Simulation summary

compound, system, method, remark, log10 of the uptake rate on Mo(110) over that on Si3N4 (150 °C), log10 of the uptake rate on Mo(110) over that on Si3N4 (250 °C), log10 of the uptake rate on Mo(110) over that on Si3N4 (350 °C)
clean Mo(110) vs. a-Si3N4 bearing 4.3 NH2/nm² and 4.3 NH/nm², "initial uptake of bis(cyclopentadienyl)dihydridomolybdenum after the inhibitor aniline (100 Pa; a layer with a one-molecule gap in each cell wherever it stays), 10 Pa precursor partial pressure", transition-state theory on optB88-vdW//r2SCAN+rVV10 (no better than guessing on published processes), "r2SCAN+rVV10 missed its lab check on sticking probabilities; first steps on ideal surfaces, not a film's selectivity; one patch of a glass that a learned potential made; the slab has a lower form; this approach missed its lab check on selectivity; uptake on Mo(110) may be too high", 18.5, 16.1, 14.3